[r²SCAN] CuPt-ordered InP₀.₅As₀.₅ (112̄0), 4.2 Å thick layer: mean distance to the nearest neighbour = 2.521 Å, distance between the film's outermost nuclei = 2.780 Å, shortest distance between two atoms = 2.487 Å
[GGA-PBEsol] vacancy-ordered double perovskite cesium tellurium chloride (111) in Fm3̄m, #225, 18.1 Å thick layer: mean distance to the nearest neighbour = 2.787 Å, distance between the film's outermost nuclei = 14.97 Å, shortest distance between two atoms = 2.536 Å
[r²SCAN] α-aluminum (001), 22.1 Å thick layer: mean distance to the nearest neighbour = 2.815 Å, distance between the film's outermost nuclei = 19.92 Å, shortest distance between two atoms = 2.805 Å
[GGA-PBE] fcc ruthenium (111), 17.6 Å thick layer: mean distance to the nearest neighbour = 2.648 Å, distance between the film's outermost nuclei = 15.23 Å, shortest distance between two atoms = 2.611 Å
[GGA-PBE] α-sodium cobalt oxide (112̄0), 5.9 Å thick layer: mean distance to the nearest neighbour = 1.981 Å, distance between the film's outermost nuclei = 5.024 Å, shortest distance between two atoms = 1.837 Å
[LDA] WAl₂ (100) in Cmmm, #65, 7.3 Å thick layer: mean distance to the nearest neighbour = 2.631 Å, distance between the film's outermost nuclei = 6.064 Å, shortest distance between two atoms = 2.516 Å
[GGA-PBEsol] CoCu₃ (110) in P4/mmm, #123, 3.5 Å thick layer: mean distance to the nearest neighbour = 2.390 Å, distance between the film's outermost nuclei = 1.747 Å, shortest distance between two atoms = 2.224 Å
[r²SCAN] LiSbO₃ (lithium antimonate) in R3̄, #148, (112̄0)-oriented surface, 10.4 Å thick layer: mean distance to the nearest neighbour = 1.957 Å, distance between the film's outermost nuclei = 9.964 Å, shortest distance between two atoms = 1.861 Å
[GGA-PBEsol] Al₂B₂As₃Sb (010) in Cm, #8, 5.6 Å thick layer: mean distance to the nearest neighbour = 2.196 Å, distance between the film's outermost nuclei = 4.466 Å, shortest distance between two atoms = 2.039 Å
[rVV10] SnCuO₂ in P4mm, #99, freestanding sheet, 2-layer: mean distance to the nearest neighbour = 2.040 Å, height between the outermost atoms = 5.996 Å
[GGA-PBE] TiO₂ (titanium dioxide) in Pnma, #62, (010)-oriented surface, 9.4 Å thick layer: mean distance to the nearest neighbour = 1.831 Å, distance between the film's outermost nuclei = 8.136 Å, shortest distance between two atoms = 1.789 Å
[LDA] α-LiGaO2 in R-3m, (11-20) surface, 4.3 Å film: mean distance to the nearest neighbour = 1.871 Å, distance between the film's outermost nuclei = 2.844 Å, shortest distance between two atoms = 1.791 Å
[GGA-PBE] Sr2OS in R-3m, (11-20) surface, 5.9 Å film: mean distance to the nearest neighbour = 2.591 Å, distance between the film's outermost nuclei = 4.553 Å, shortest distance between two atoms = 2.396 Å
[GGA-PBE] rock-salt indium phosphide (001) in Fm3̄m, #225, 13.8 Å thick layer: mean distance to the nearest neighbour = 2.729 Å, distance between the film's outermost nuclei = 11.12 Å, shortest distance between two atoms = 2.702 Å
[GGA-PBEsol] ordered Cd₀.₅Zn₀.₅Se (112̄0) in R3m, #160, 8.3 Å thick layer: mean distance to the nearest neighbour = 2.451 Å, distance between the film's outermost nuclei = 6.928 Å, shortest distance between two atoms = 2.384 Å
[GGA-PBEsol] ordered SnMg₀.₇₅Cd₀.₂₅O₂, freestanding sheet: mean distance to the nearest neighbour = 2.050 Å, height between the outermost atoms = 1.857 Å, lattice constant a = 7.878 Å, mean distance from Cd to its 4 nearest neighbours = 2.162 Å, mean distance from Mg to its 4 nearest neighbours = 1.983 Å
[GGA-PBEsol] θ-tantalum nitride (112̄0) in P6̄m2, #187, 7.3 Å thick layer: mean distance to the nearest neighbour = 2.134 Å, distance between the film's outermost nuclei = 5.672 Å, shortest distance between two atoms = 2.049 Å
[GGA-PBEsol] CoCuAl (110) in F4̄3m, #216, 9.7 Å thick layer: mean distance to the nearest neighbour = 2.341 Å, shortest distance between two atoms = 2.278 Å
[GGA-PBEsol] hexagonal close-packed palladium (101̄0), 14.1 Å thick layer: mean distance to the nearest neighbour = 2.690 Å, distance between the film's outermost nuclei = 12.18 Å, shortest distance between two atoms = 2.671 Å
[GGA-PBE] ZrTiN2O in Cc, (010) surface, 8.1 Å film: mean distance to the nearest neighbour = 1.962 Å, distance between the film's outermost nuclei = 6.999 Å, shortest distance between two atoms = 1.868 Å
[GGA-PBE] B2 CoFe (110) in Pm3̄m, #221, 16.1 Å thick layer: mean distance to the nearest neighbour = 2.437 Å, distance between the film's outermost nuclei = 14.14 Å, shortest distance between two atoms = 2.361 Å
[GGA-PBE] ordered Zr₀.₂₅Ti₀.₇₅N (010) in C2/m, #12, 6.1 Å thick layer: mean distance to the nearest neighbour = 2.016 Å, distance between the film's outermost nuclei = 4.625 Å, shortest distance between two atoms = 1.934 Å
[PBE+D3(BJ)] FeOCl-type titanium nitride iodide, freestanding sheet, 2-layer: mean distance to the nearest neighbour = 2.273 Å, height between the outermost atoms = 14.66 Å, mean spacing of the layers = 8.892 Å
[GGA-PBEsol] RuNiAl₂ (110) in P4/mmm, #123, 6.3 Å thick layer: mean distance to the nearest neighbour = 2.494 Å, distance between the film's outermost nuclei = 4.247 Å, shortest distance between two atoms = 2.419 Å
[GGA-PBEsol] B20 MnSi in P213, (001) surface, 4.5 Å film: mean distance to the nearest neighbour = 2.336 Å, distance between the film's outermost nuclei = 2.991 Å, shortest distance between two atoms = 2.305 Å
[GGA-PBEsol] Mg₂ZnO₃ (001) in C2/m, #12, 5.7 Å thick layer: mean distance to the nearest neighbour = 1.984 Å, distance between the film's outermost nuclei = 4.659 Å, shortest distance between two atoms = 1.945 Å
[GGA-PBE] MnFeB₈ (110) in P2/m, #10, 10.0 Å thick layer (remark: doubtful): mean distance to the nearest neighbour = 1.743 Å, distance between the film's outermost nuclei = 8.614 Å, shortest distance between two atoms = 1.619 Å
[PBE+D3(BJ)] HfPtSe₂Te₂ in Pm, #6, freestanding sheet, 2-layer: mean distance to the nearest neighbour = 2.614 Å, height between the outermost atoms = 9.812 Å, mean spacing of the layers = 6.201 Å
[GGA-PBEsol] IrSi₂, (111)-oriented film, roughly 10 Å in thickness, outermost Si sites occupied by Ge: mean distance to the nearest neighbour = 2.438 Å, height between the outermost atoms = 8.375 Å, distance from a replaced site to the nearest atom of the rest of the film = 2.479 Å
[GGA-PBEsol] PdNi2 in P-3m1, (11-20) surface, 3.9 Å film: mean distance to the nearest neighbour = 2.383 Å, distance between the film's outermost nuclei = 2.733 Å, shortest distance between two atoms = 2.245 Å
[GGA-PBE] AuCuSb₂ (101̄0) in P3̄m1, #164, 11.3 Å thick layer: mean distance to the nearest neighbour = 2.679 Å, distance between the film's outermost nuclei = 9.854 Å, shortest distance between two atoms = 2.641 Å
[GGA-PBEsol] ordered PtSn₀.₅Si₀.₅ (100) in Pmn2₁, #31, 5.4 Å thick layer: mean distance to the nearest neighbour = 2.449 Å, distance between the film's outermost nuclei = 3.788 Å, shortest distance between two atoms = 2.364 Å